Computed values

compound; functional; excess volume per unit interface area [Å]; closest Al-Al approach [Å]; nearest-neighbor Al-Ni distance (shortest) [Å]; closest Ni-Ni approach [Å]
asymmetrical (-6 6 7)/(-7 7 5) tilt grain boundary formed by a 12.7° relative rotation around [110] in the CsCl-type phase of NiAl; r²SCAN; 0.22; 2.52; 2.27; 2.37